Calculated properties

low-density non-crystalline InGaZnO₄ (mass density 4.75 g/cm³), Zn atom (bonded to 4 O; 3.02 Å from the defect) at interstitial H (charge +1; as a hydroxyl; nearest metals In at 2.6 Å, In at 2.6 Å, Zn at 2.8 Å, In at 2.8 Å and Zn at 3.0 Å); DFT-r2SCAN (remark: not checked against measurements; a learned potential made the glass; without the cell's charged background, about 0.2 eV higher per unit of positive charge; with the core hole its sign may differ); initial-state Zn 1s binding-energy shift (relative to its element's mean in the defect-free film) 0.63 eV; initial-state Zn 1s binding-energy shift (relative to the same atom without the defect) 0.20 eV
amorphous In-Ga-Zn oxide (In:Ga:Zn = 2:2:1), Ga atom (bonded to 6 O at 1.90 to 2.13 Å), defect-free, quenched sample 8; HSE06 on r2SCAN geometries (remark: such values missed their lab check; a learned potential made the glass); quadrupole coupling C_Q of ⁷¹Ga -16.1 MHz
orthorhombic Hf₀.₅Zr₀.₅O₂(100) film on an amorphous SiO₂ substrate, O atom (bonded to 1 Si at 1.60 Å and 1 Zr at 2.06 Å with an angle of 103°; 2.6 Å from the defect's centre; 0.9 Å into the amorphous SiO2 from the interface) at interstitial H (charge -1; 1.1 Å into the orthorhombic Hf0.5Zr0.5O2 from the interface) in a stack; DFT-HSE06 (remark: one small model of the interface; the alloy is an ordered stand-in); intrinsic-atomic-orbital (IAO) charge of O (ground state) -0.88 e
α-ThSi2-type lanthanum disilicide; DFT-r2SCAN (remark: not checked against measurements); share of the Fermi surface area (open sheets) 94 %; share of the Fermi surface area (closed hole pockets) 4 %; share of the Fermi surface area (closed electron pockets) 2 %
baddeleyite (zirconium oxide), Moᵢ; DD-RSH-CAM; distance from the Mo atom to its nearest neighbour, O (charge +6) 1.80 Å; distance from the Mo atom to its nearest neighbour, O (charge +5) 1.86 Å; distance from the Mo atom to its nearest neighbour, O (charge +4) 1.97 Å; distance from the Mo atom to its nearest neighbour, O (charge +3) 2.03 Å; distance from the Mo atom to its nearest neighbour, O (charge +2) 2.06 Å; distance from the Mo atom to its nearest neighbour, O (charge +1) 2.10 Å
gas-phase reaction Te(NEtMe)2 → Te(NHMe)(NEtMe) + C2H4; ωB97M-V//PBE0-D3(BJ) (remark: not checked against measurements); activation enthalpy at 298 K (one step) 270.2 kJ/mol; Gibbs energy of activation at 298 K and 1 bar (one step) 271 kJ/mol; Gibbs energy of activation at 500 K and 1 bar (one step) 271 kJ/mol; Gibbs energy of activation at 700 K and 1 bar (one step) 271 kJ/mol
the reaction SiHOH* → SiOH* + H* on Ru(10-11); r2SCAN+rVV10//rev-vdW-DF2 (remark: the same calculation in rev-vdW-DF2 missed its lab check); activation barrier from the adsorbed reactant 0.03 eV
aqueous conversion of [MoOF3(OH)(H2O)]⁻ (distorted octahedral, doublet) to [MoOF3(OH)]⁻ (trigonal bipyramidal, doublet), balancing H2O in the liquid state; LC-ωPBE-D3(BJ)/SMD//B3LYP-D4 with no outer waters (remark: not checked against measurements); standard Gibbs energy change at 25 °C -7.4 kJ/mol
dissociation of WI₂ into WI and I in the gas phase; PBE0-D3(BJ)//ωB97X-D3(BJ) (remark: not checked against measurements); bond dissociation energy at 0 K 3.19 eV
regular Zn-O bond near the a-HfO₂/a-InGa₃Zn₂O₈ interface, 0.2 Å into the amorphous InGa3Zn2O8 from interface 2, total charge 0, reaction: Zn-O + H2 → Zn-H + H-O; HISS (remark: one path at one site in one model; not checked against measurements); forward barrier 0.17 eV; reverse barrier 0.87 eV; reaction energy (final less initial state) -0.70 eV
pristine α-Al₂O₃(0001), C atom (bonded to 3 H and C; C-C 1.55 Å; one of 3 alike) of intact adsorbed W(NtBu)2(NMe2)2, θ = 0.73 nm⁻²; r2SCAN+rVV10; bond length C-H 1.09 Å; height above the adsorbate-free surface's top heavy atom 5.8 Å
ordered Ga₀.₁₂₅Al₀.₈₇₅N (Cm), Sb_Ga, ordered alloy, chemical potentials referenced to the elemental phases; DFT-HSE06 (remark: not checked against measurements); formation energy with Fermi level in mid gap 4.37 eV; most stable charge with Fermi level in mid gap 2 e; formation energy with Fermi level at valence band top (charge +2) -0.86 eV; formation energy with Fermi level at valence band top (charge 0) 5.54 eV; formation energy with Fermi level at valence band top (charge -1) 10.24 eV; formation energy with Fermi level at valence band top (charge -2) 15.04 eV
SiH₃(NiPr₂) adsorbed on dehydrated a-SiO₂ with strained, exposed Si sites and a free OH density of 1.4 nm⁻², molecular adsorption, coverage 0.69 nm⁻²; HSE06-D3//r2SCAN+rVV10 (remark: the same calculation in r2SCAN+rVV10 missed its lab check; one small patch, and a learned potential made the glass; the surface is metastable, as it has a lower form; at best metastable, as a reacted form is lower in r2SCAN+rVV10); adsorption energy (negative if bound) -1.53 eV
dissociative attachment process e + ZnH(NiPr₂) → H + Zn(NiPr₂)⁻ in the gas phase; r2SCAN-D4//ωB97X-D3(BJ) (remark: not checked against measurements); thermochemical threshold energy at 0 K 2.20 eV
interstitial O atom in the vicinity of the a-HfO₂/a-SiO₂ interface, 1.8 Å into the amorphous HfO2 from interface 2, bonded to 4 Hf at charge +2, bonded to 2 Hf + 1 Si at charge -2; TASK (remark: one site in one model; includes a wider rearrangement of the stack; the defect moves or rebonds away from this site; not converged with the cell's size; the same calculation in HSE06 missed its lab check); transition level above valence band of amorphous HfO2 (+2/0) 0.50 eV
B2 nickel monoaluminide, Au_Al; DFT-PBEsol (remark: not checked against measurements); relaxation volume 4.4 Å³; slope of the formation energy with tensile biaxial strain in the (001) plane -33 meV/%; slope of the formation energy with tensile strain under uniaxial stress along [100] -10 meV/%